Simulation summary

hexagonal MgTiO2 (No. 187), (0001) surface | r2SCAN (remark: may be polar) | surface energy: 2.1 J m⁻²
trigonal Ga3BSe6 (No. 157) | r²SCAN+rVV10 | magnetic moment per atom: 0.0 μ_B/atom